## Ta$_{2}$YLaO$_{8}$ (C2)
MS2 results
remark: doubtful: it includes the strain energy of another functional's geometry
mixing energy relative to YTaO$_{4}$ and LaTaO$_{4}$ in the C2/c structure: 12.06 meV per atom